Computed values

formula; symmetry; method; calculated E_gap [eV]
Ca2Mg2As2O; I4/mmm, No. 139; HSE06 hybrid DFT; 1.7
TiSn4O10; P-1; HSE06 hybrid DFT; 3.8
Ag8Mg16Ga7AlTe32; I-42m, No. 121; HSEsol; 2.2
NiRhTe4; C2/m, No. 12; r2SCAN meta-GGA; 0.0